First-principles data

According to PBEsol at r2SCAN's lattice, a defect pair of a C-on-Al substitution and a C-on-Al substitution (C_Al–C_Al) in corundum (aluminum(III) oxide) (-2 charge state, C_i symmetry) has a carbon–carbon bond distance in the defect centre of 1.314 angstrom.
According to r2SCAN+rVV10, a C atom (bonded to 2 C and S, and to Co of the surface) of intact adsorbed PhSH on bare Co(0001) (coverage 1.19 per nm²) (remark: at best metastable, as a reacted form is lower) has a bond distance R(C–C) of 1.44 angstrom, an internuclear distance of the carbon-sulfur bond of 1.77 angstrom, a bond length between adsorbate C and surface Co of 2.03 angstrom and a vertical distance above the highest heavy atom of the adsorbate-free surface of 2.0 angstrom.